DFT results

Au₈Ag intermetallic [I4/mmm, No. 139] by EAM (force field) => lowest optical phonon frequency at Γ (imaginary shown as negative) 63.54 cm^-1
Ag₂GeHgSe₄ [I4̄2m, No. 121] by PBEsol => lowest optical phonon frequency at Γ (imaginary shown as negative) 18.32 cm^-1
potassium sodium iodide K₃Na₂I₅ [Immm, No. 71] by PBEsol => lowest optical phonon frequency at Γ (imaginary shown as negative) 27.61 cm^-1
MnS5F [P1] by rVV10 => lowest optical phonon frequency at Γ (imaginary shown as negative) 44.77 cm^-1
Ti2Mo3Si4 [P21/c] by PET-OMAD-S (machine-learned potential) => lowest optical phonon frequency at Γ (imaginary shown as negative) 109.4 cm^-1
strontium iridium germanide Sr₂IrGe [Amm2, No. 38] by MACE-MPA-0 (machine-learned potential) => lowest optical phonon frequency at Γ (imaginary shown as negative) 57.78 cm^-1
Hg₂Se₄TeZn₃ [Imm2, No. 44] by MACE-MPA-0 (machine-learned potential) => lowest optical phonon frequency at Γ (imaginary shown as negative) 11.13 cm^-1
rubidium iridium oxide Rb₄IrO₄ [C2/m, No. 12] by MACE-MPA-0+D3(BJ) (machine-learned potential) => lowest optical phonon frequency at Γ (imaginary shown as negative) 72.87 cm^-1
lanthanum aluminum silicide La₂AlSi [Pmc2₁, No. 26] by PET-OMAD-S (machine-learned potential) => lowest optical phonon frequency at Γ (imaginary shown as negative) 56.83 cm^-1
Ag₂CuAl₂ intermetallic [R3m, No. 160] by EAM (force field) => lowest optical phonon frequency at Γ (imaginary shown as negative) 51.06 cm^-1
CaClSTl [R3m, No. 160] by optB88-vdW => lowest optical phonon frequency at Γ (imaginary shown as negative) 62.98 cm^-1
Co₂Cu₂Al intermetallic [R3̄m, No. 166] by MACE-MPA-0 (machine-learned potential) => lowest optical phonon frequency at Γ (imaginary shown as negative) 68.98 cm^-1
Ir₅InGa₄ intermetallic [P4/mmm, No. 123] by PBEsol => lowest optical phonon frequency at Γ (imaginary shown as negative) 35.86 cm^-1
strontium nickel copper silicide Sr₂NiCu₃Si₂ [P3m1, No. 156] by MACE-MPA-0 (machine-learned potential) => lowest optical phonon frequency at Γ (imaginary shown as negative) 46.07 cm^-1
Ag₂Br₂Cl₃Cs₃ [I4/mmm, No. 139] by PET-OMAD-S (machine-learned potential) => lowest optical phonon frequency at Γ (imaginary shown as negative) 18.23 cm^-1
Ag₈Cu intermetallic [P3̄1m, No. 162] by MEAM (force field) => lowest optical phonon frequency at Γ (imaginary shown as negative) 61.29 cm^-1
Ca2CuAl3 [P63/mmc] by PBEsol => lowest optical phonon frequency at Γ (imaginary shown as negative) 106.2 cm^-1
VMo₈ intermetallic [I4/mmm, No. 139] by SevenNet-0 (machine-learned potential) => lowest optical phonon frequency at Γ (imaginary shown as negative) 91.23 cm^-1
Hf8Sn [I4/mmm] by PBEsol => lowest optical phonon frequency at Γ (imaginary shown as negative) 73.28 cm^-1
Sc3Pt2In [P4/mmm] by PBEsol => lowest optical phonon frequency at Γ (imaginary shown as negative) 51.99 cm^-1
Y5PdAl4 [P4/mmm] by PET-MAD-S 1.6 (machine-learned potential) => lowest optical phonon frequency at Γ (imaginary shown as negative) 52.09 cm^-1
La₃Cu₂ intermetallic [I4/mmm, No. 139] by PBEsol => lowest optical phonon frequency at Γ (imaginary shown as negative) 53.63 cm^-1
C₄SiTa₂Ti [P3m1, No. 156] by PBEsol => lowest optical phonon frequency at Γ (imaginary shown as negative) 59.54 cm^-1
V2PtSi2 [P4/mbm] by PBEsol => lowest optical phonon frequency at Γ (imaginary shown as negative) 87.21 cm^-1